We ran HSE06 ΔSCF on r2SCAN geometries on a vacancy–I defect pair (V_Cd–I_Te) in CdTe (charge -1, atom: Te with 3 Cd at 2.77 to 2.79 Å, 2.5 Å from the defect) (remark: such values missed their lab check, which had only other elements) and found that its Te 3d binding energy shift with respect to the pristine bulk is -0.75 eV.